Computed values

| compound | space group | functional | remark | conduction-band effective mass [m0] |
|---|---|---|---|---|
| WSeBr2I2 | P1, no. 1 | LDA | doubtful | 1.52 |